Within r2SCAN, CaScAs in P4/nmm is found to have a resistivity times mean free path along worst axis of 123 ×10⁻¹⁶ Ω m².

Within r2SCAN, C14 TmMg₂ is found to have a resistivity times mean free path along worst axis of 16.9 ×10⁻¹⁶ Ω m².

Y2PtGeSi in C2/m was studied in r2SCAN, where its resistivity times mean free path along worst axis equals 32.3 ×10⁻¹⁶ Ω m² and its spin polarisation of current equals 16 %.

TiVW in P4/nmm was studied in r2SCAN, where its resistivity times mean free path along worst axis equals 33.9 ×10⁻¹⁶ Ω m².

Within r2SCAN, Ti3Ir4Zn in Pmma is found to have a resistivity times mean free path along worst axis of 34.9 ×10⁻¹⁶ Ω m².

Ti₆ZnAs₂ in P6̄2m was studied in r2SCAN, where its resistivity times mean free path along worst axis equals 41.5 ×10⁻¹⁶ Ω m².

Ti₂Nb₄Ge₃C₃ in C2/c was studied in r2SCAN, where its resistivity times mean free path along worst axis equals 22.9 ×10⁻¹⁶ Ω m².

NbPdAu in Pnma was studied in r2SCAN, where its resistivity times mean free path along worst axis equals 24.5 ×10⁻¹⁶ Ω m².

Within r2SCAN, Sc6ZnIn5 in Cmmm is found to have a resistivity times mean free path along worst axis of 31.0 ×10⁻¹⁶ Ω m².

Hf₂TiAl in Pmma was studied in r2SCAN, where its resistivity times mean free path along worst axis equals 39.5 ×10⁻¹⁶ Ω m².

Within r2SCAN, LaYPt₂Ga₂ in P3̄m1 is found to have a resistivity times mean free path along worst axis of 14.3 ×10⁻¹⁶ Ω m².

La₂Zn₃ in Fdd2 was studied in r2SCAN, where its resistivity times mean free path along worst axis equals 25.7 ×10⁻¹⁶ Ω m².

Within r2SCAN, VMnAs in P4/nmm is found to have a resistivity times mean free path along worst axis of 34.3 ×10⁻¹⁶ Ω m².

Within r2SCAN, Ag5Ga4 in Immm is found to have a resistivity times mean free path along worst axis of 14.9 ×10⁻¹⁶ Ω m².

Within r2SCAN, Mg₂RhAu₆ in C2/m is found to have a resistivity times mean free path along worst axis of 14.4 ×10⁻¹⁶ Ω m².

Within r2SCAN, ZrTiC in C2/m is found to have a resistivity times mean free path along worst axis of 24.8 ×10⁻¹⁶ Ω m².

Within r2SCAN, YSc₃Ni₂ in Pmc2₁ is found to have a resistivity times mean free path along worst axis of 36.8 ×10⁻¹⁶ Ω m².

GdCuSb₂ in P4/nmm was studied in r2SCAN, where its resistivity times mean free path along worst axis equals 64.9 ×10⁻¹⁶ Ω m².

Within r2SCAN, La₃Ru in Cmcm is found to have a resistivity times mean free path along worst axis of 24.1 ×10⁻¹⁶ Ω m².

Nb12RuAl3 in Pmmm was studied in r2SCAN, where its resistivity times mean free path along worst axis equals 18.3 ×10⁻¹⁶ Ω m².

Within r2SCAN, Ba₃Mg₄Ga₄ in Immm is found to have a resistivity times mean free path along worst axis of 44.3 ×10⁻¹⁶ Ω m².

PrCuSn in P6₃/mmc was studied in r2SCAN, where its resistivity times mean free path along worst axis equals 73.4 ×10⁻¹⁶ Ω m².

ZrTi₂Ru₃ in P4/mmm was studied in r2SCAN, where its resistivity times mean free path along worst axis equals 17.5 ×10⁻¹⁶ Ω m².

ZrCu4Si2 in P42/mnm was studied in r2SCAN, where its resistivity times mean free path along worst axis equals 17.1 ×10⁻¹⁶ Ω m².

Within r2SCAN, SrMg2Si in P4/nmm is found to have a resistivity times mean free path along worst axis of 562 ×10⁻¹⁶ Ω m².

Ba₂Ag₃AlGe₄ in P4̄m2 was studied in r2SCAN, where its resistivity times mean free path along worst axis equals 52.1 ×10⁻¹⁶ Ω m².

La₉AlSn₂ in P4/mmm was studied in r2SCAN, where its resistivity times mean free path along worst axis equals 15.6 ×10⁻¹⁶ Ω m² and its spin polarisation of current equals 0.0 %.

Within r2SCAN, Sr₃Zn₂ in P4/mbm is found to have a resistivity times mean free path along worst axis of 26.2 ×10⁻¹⁶ Ω m².

Ba2AgZn2 in Amm2 was studied in r2SCAN, where its resistivity times mean free path along worst axis equals 22.3 ×10⁻¹⁶ Ω m².

Within r2SCAN, CaAu₂Si₂ in I4/mmm is found to have a resistivity times mean free path along worst axis of 16.1 ×10⁻¹⁶ Ω m².

Within r2SCAN, Zr2TiNi3PdAs4 in Pm is found to have a resistivity times mean free path along worst axis of 134 ×10⁻¹⁶ Ω m².

VZn in P4/mmm was studied in r2SCAN, where its resistivity times mean free path along worst axis equals 15.2 ×10⁻¹⁶ Ω m².